a-SiO2 with 4.1 surface OH sites per nm², loss peak (mostly the C-H stretch of CH bonded to two C and Ru) in the infrared difference spectrum (after less before, reacting groups only, field normal to the surface, 20 cm-1 line width) of the step O-H* + O-Ru(EtCp)* → (O)2Ru* + EtCpH (earlier: Ru(EtCp)(dmpd) binds at O-H and loses dmpd as Hdmpd; dmpd = 2,4-dimethylpentadienyl), lateral cell size 1.5 nm² by r2SCAN+rVV10 (remark: such values missed their lab check in r2SCAN+rVV10; one small patch, and a learned potential made the glass; the product may have lower forms) -> band position (harmonic approximation) 3218 cm-1
monoclinic HfO2 [P21/c, No. 14], pair made of a Si substitutional on Hf and a Si substitutional on Hf, charge +1, C1 symmetry, local vibrational mode: the 2nd highest of 2, mainly a stretch of O-Si by HSE06 at r2SCAN's lattice (remark: its lab check passed, but had no case like this) -> harmonic vibrational frequency (96-site supercell, single k-point) 880 cm-1
clean W(110), band of the Mo-C stretch of C bonded to Mo and O (mixed with the skeletal bend at C bonded to Mo and O; 2 modes per cell) at the reacting site after the step Mo(CO)6 → Mo(CO)5* + CO*, lateral cell size 1.1 nm² by r2SCAN+rVV10 (remark: such values missed their lab check in r2SCAN+rVV10; the product may have lower forms) -> intensity-weighted mean harmonic frequency 425 cm-1
GaN, pair made of an interstitial F atom and a P substitutional on N, charge +1, Cs symmetry, local vibrational mode: the 3rd highest of 4, an asymmetric Ga-P-Ga stretch, in a phonon gap by HSE06 at r2SCAN's lattice (remark: its lab check passed, but had no case like this) -> harmonic wavenumber ν̃ 472 cm-1
clean Mo(110), band of the antisymmetric C-H stretch of CH3 bonded to C (4 modes per cell) at the reacting site after the step Ru(dmbd)(CO)3 → Ru(dmbd)(CO)2* + CO* (dmbd = 2,3-dimethylbutadiene), lateral cell size 1.1 nm² by PBEsol (remark: such values missed their lab check in r2SCAN+rVV10; the product may have lower forms) -> intensity-weighted mean harmonic frequency 2990 cm-1
bare Rh(111), band of the antisymmetric C-H stretch of CH3 bonded to Al and Rh (2 modes per cell) at the reacting site before the step Cl* + AlMe2* → AlMe2Cl (earlier: AlMe2Cl monomer dissociates at its bond to Cl), 1.0 nm² cell by r2SCAN+rVV10 (remark: such values missed their lab check in r2SCAN+rVV10) -> intensity-weighted mean harmonic frequency 3014 cm-1, fundamental frequency in the Morse oscillator model 2871 cm-1, harmonic frequency with H replaced by D 2228 cm-1
(0001) surface of β-Si3N4 bearing 6.0 NH2 and 6.0 NH per square nanometer, band of the scissor of NH2 bonded to Si (3 modes per cell) at the reacting site before the step N-H* + Mo(NtBu)2(NMe2)2 → N-Mo(NtBu)2(NMe2)* + HNMe2, lateral cell size 1.5 nm² by PBEsol (remark: such values missed their lab check in r2SCAN+rVV10) -> intensity-weighted mean harmonic frequency 1442 cm-1
wurtzite ZnO [P63mc], Ag on Zn's site next to Si on Zn's site, charge +1, C1 symmetry, local vibrational mode: the highest of 5, mainly a stretch of O-Si by PBEsol at r2SCAN's lattice (remark: its lab check passed, but had no case like this) -> harmonic wavenumber ν̃ 876 cm-1
wurtzite BeO [P63mc], interstitial H next to interstitial H, charge 0, C3v symmetry, local vibrational mode: the 3rd highest of 3, mainly a rattling of the whole H2 molecule by r²SCAN -> harmonic wavenumber ν̃ 1199 cm-1
baddeleyite (O2Zr), pair made of an interstitial H atom and a Ta substitutional on Zr, charge -1, C1 symmetry, local vibrational mode: the highest of 3, mainly a stretch of Ta-H by r²SCAN -> harmonic wavenumber ν̃ 1731 cm-1, wavenumber ν̃ in the harmonic approximation for ²H on the defect's H site 1232 cm-1
cubic diamond (C), pair made of an interstitial H atom and interstitial C, charge 0, Cs symmetry, local vibrational mode: the highest of 7, mainly a stretch of C-H by r²SCAN -> harmonic wavenumber ν̃ 3793 cm-1, wavenumber ν̃ in the harmonic approximation for ²H on the defect's H site 2768 cm-1, vibrational frequency in the harmonic approximation with the defect's C labelled as ¹³C rather than ¹²C 3784 cm-1
a-InGaZnO4 with 6.9 surface OH sites per nm², band of the O-C stretch of CH bonded to two C and O (mixed with the C-C stretch of CH3 bonded to C; one mode per cell) at the reacting site before the step O-AlMe(OiPr)* + H2O → O-Al(OH)(OiPr)* + CH4 (earlier: AlMe2(OiPr) monomer binds at O-H and loses Me as CH4), lateral cell size 1.2 nm² by r2SCAN+rVV10 (remark: such values missed their lab check in r2SCAN+rVV10; one small patch, and a learned potential made the glass) -> band position (harmonic approximation) 957 cm-1
AsGa, interstitial N atom, charge 0, C2v symmetry, local vibrational mode: the 2nd highest of 3 by HSE06 at r2SCAN's lattice -> harmonic vibrational frequency (64-site supercell, single k-point) 693 cm-1
ZB ZnS(110) at a coverage of 1 H2S per top-layer Zn (2/3 as H2S*, 1/3 as SH* + H*), band of the torsion of SH2 bonded to Zn (one mode per cell) at the reacting site before the step S-H* + HfCl4 → S-HfCl3* + HCl, lateral cell size 1.2 nm² by r2SCAN+rVV10 -> band position (harmonic approximation) 334 cm-1, harmonic frequency with H replaced by D 240 cm-1
(2×1)-reconstructed Si(100) surface with each dimer atom capped by a single H, band of the antisymmetric C-H stretch of CH3 bonded to N (the lower in wavenumber of 2 such; 2 modes per cell) at the reacting site after the step Si-H* + Mo(NtBu)2(NMe2)2 → Si-Mo(NtBu)2(NMe2)* + HNMe2, lateral cell size 1.2 nm² by r2SCAN+rVV10 (remark: the product may have lower forms) -> intensity-weighted mean harmonic frequency 3014 cm-1, fundamental frequency in the Morse oscillator model 2883 cm-1, harmonic frequency with H replaced by D 2230 cm-1
Ge, pair made of an interstitial F atom and substitutional B, at the measured lattice, charge 0, Cs symmetry, local vibrational mode: the highest of 4, mainly a stretch of F-B by HSE06 -> harmonic vibrational frequency (64-site supercell, single k-point) 742 cm-1
cassiterite (O2Sn), pair made of an interstitial H atom and a Ga substitutional on Sn, charge 0, Cs symmetry, local vibrational mode: the 2nd highest of 4, a bend or wag of H across its bond to O by HSE06 at r2SCAN's lattice -> harmonic wavenumber ν̃ 1057 cm-1
AlN(10-10) slab with a single H adsorbed on every top-layer N and a single NH2 on every top-layer Al, band of the rock of NH2 bonded to Al (6 modes per cell) at the reacting site before the step N-H* + MoO2Cl2 → N-MoO2Cl* + HCl, lateral cell size 0.9 nm² by PBEsol -> intensity-weighted mean harmonic frequency 731 cm-1
rhombohedral perovskite AlLaO3, pair made of an O vacancy and a N substitutional on O, charge +3, C1 symmetry, local vibrational mode: the only one found about its light atoms, mainly a stretch of Al-N by HSE06 at r2SCAN's lattice (remark: its lab check passed, but had no case like this; may lie within the host's longitudinal optical band) -> harmonic wavenumber ν̃ 801 cm-1
bixbyite In2O3, pair made of a Si substitutional on In and an Al substitutional on In, charge +1, C1 symmetry, local vibrational mode: the 2nd highest of 8 found about its light atoms, mainly a stretch of O-Si by HSE06 at r2SCAN's lattice (remark: its lab check passed, but had no case like this; the structure may be metastable in r2SCAN; the defect has a further local mode, which wasn't calculated) -> harmonic wavenumber ν̃ 787 cm-1
zinc-blende Si0.5Ge0.5, pair made of an interstitial F atom and a Sb substitutional on Si, an ordered alloy, charge 0, Cs symmetry, local vibrational mode: the highest of 5 found about its light atoms, mostly of atoms other than the defect's F by PBEsol at r2SCAN's lattice (remark: the defect has a further local mode, which wasn't calculated) -> harmonic vibrational frequency (64-site supercell, single k-point) 421 cm-1
4H-CSi, pair made of an interstitial O atom and a B substitutional on Si, 4H polytype, charge 0, C1 but nearly Cs symmetry, local vibrational mode: the 3rd highest of 3 by r²SCAN (remark: may lie within the host's longitudinal optical band) -> harmonic wavenumber ν̃ 992 cm-1, ω_harm (defect B: ¹¹B → ¹⁰B) 999 cm-1, harmonic wavenumber after ¹⁶O → ¹⁸O isotopic substitution of the defect's oxygen 982 cm-1, ω_harm (one ¹²C → ¹³C, 1.45 Å from defect O) 979 cm-1